Calculations on the dissociation of adsorbed BCl3 into adsorbed BCl2 and Cl on B-precovered Mo(321) (23.4 B atoms per nm²) (1.11 nm² cell) with r2SCAN+rVV10//rev-vdW-DF2 (remark: the same calculation in rev-vdW-DF2 missed its lab check on clean surfaces' barriers; the layer has a lower arrangement that the search missed; the saddle has no imaginary mode on a rigid slab; the surface itself rearranges; counts from the reactant's rearranged layer; the clean surface was searched harder than the layer) yield a TS energy shift, covered minus clean surface, gas-referenced of 1.65 eV.
With r2SCAN+rVV10//rev-vdW-DF2, we obtain for the reaction Ru(dmbd)(CO)3* → Ru(CO)3* + dmbd* on Ru(0001) precovered with 7.5 H per nm² (1.59 nm² cell, dmbd: 2,3-dimethylbutadiene) (remark: the same calculation in rev-vdW-DF2 missed its lab check on clean surfaces' barriers; the clean surface's value is doubtful; DFT didn't follow the whole path) a TS energy shift, covered minus clean surface, gas-referenced of 0.38 eV.